Simulation summary

r²SCAN+rVV10 gives the reaction Si-O + HCl → Si-Cl + H-O of one molecule with one Si-O bond in regular-density glassy SiO₂ (structure created by bond switching) (at one 1.62 Å bond picked for a low transition state, with the attacked Si bonded to 4 O, and the leaving O to 2 Si at an angle of 122° to the bond) (remark: this method missed its lab check on reaction energies; the glass is a bond-switching model; the attacked bond doesn't fully break) a reaction energy ΔE referenced to the isolated molecule and the bare glass, negative if favorable of 0.16 eV.

hybrid DFT (HSE06) gives a nitrogen–strontium defect pair (N(O)–Sr(Hf)) in baddeleyite-type hafnium dioxide (charge +2, spin 1/2, on the O site with 3 Hf at a mean 2.08 Å, about C1 symmetry, nucleus: Hf with 7 O at 2.02 to 2.24 Å and 1 N at 2.56 Å, 2.56 Å from the atom with the most spin) a ∫(ρ↑ − ρ↓) dV over the atom's Voronoi cell of 0.001 electrons.